Simulation summary

crystal	space group	functional	remark	E_f [eV per atom]
AgK2Rb2F5	C2/m	AM05	doubtful: it includes the strain energy of another functional's geometry	-2.2
Au2SnSb	R-3m	PET-OMat-S (machine-learned potential)	doubtful: it relaxed to a cell whose proportions differ from the given one's by over 8%	-0.1
Y2Ag3	I4/mmm	r2SCAN+D3(BJ)-ATM	-	-0.3
Ca3YSc2Pt6	C2	SevenNet-l3i5 (machine-learned potential)	-	-1.0
Sn2Si5C	Cmm2	MS2	doubtful: it includes the strain energy of another functional's geometry	0.4
ScGaN2	Amm2	HSE06 hybrid DFT	-	-1.0
LiSn2I5	C2	DFT (PBEsol)	-	-0.8
FeIn2Si	P63/mmc	r2SCAN meta-GGA	doubtful: it relaxed to a cell whose proportions differ from the given one's by over 8%	0.2